{"formula": "hexagonal TiAl (titanium aluminide)", "sg": "No. 187", "case": "(112̄0) surface, 4.3 Å film", "xc": "PBE", "average DOS within approximately ±0.2 eV of the Fermi level [states/eV per atom]": 1.150}
{"formula": "ZrTiGeSi3", "sg": "C2", "case": "(100) surface, 4.3 Å film", "xc": "LDA", "average DOS within approximately ±0.2 eV of the Fermi level [states/eV per atom]": 0.527}
{"formula": "hexagonal ordered Hf₀.₅Zr₀.₅N (112̄0) surface", "sg": "No. 187", "case": "4.7 Å film", "xc": "PBEsol", "average DOS within approximately ±0.2 eV of the Fermi level [states/eV per atom]": 0.648}
{"formula": "hexagonal ZrN (zirconium nitride)", "sg": "No. 194", "case": "(101̄0) surface, 8.2 Å film", "xc": "r2SCAN", "average DOS within approximately ±0.2 eV of the Fermi level [states/eV per atom]": 0.357}
{"formula": "monoclinic In₃Sn (010) surface", "sg": "No. 8", "case": "8.3 Å film", "xc": "PBEsol", "average DOS within approximately ±0.2 eV of the Fermi level [states/eV per atom]": 0.270}
{"formula": "tetragonal LuNi₂B₂C (lutetium nickel borocarbide)", "sg": "No. 139", "case": "(100) surface, 6.8 Å film", "xc": "r2SCAN", "average DOS within approximately ±0.2 eV of the Fermi level [states/eV per atom]": 0.440}
{"formula": "VMn", "sg": "Pm-3m", "case": "(110) surface, 11.9 Å film", "xc": "PBEsol", "remark": "doubtful", "average DOS within approximately ±0.2 eV of the Fermi level [states/eV per atom]": 0.792}
{"formula": "hexagonal ordered Hf₀.₂₅Zr₀.₇₅N (112̄0) surface", "sg": "No. 187", "case": "4.7 Å film", "xc": "PBEsol", "average DOS within approximately ±0.2 eV of the Fermi level [states/eV per atom]": 0.661}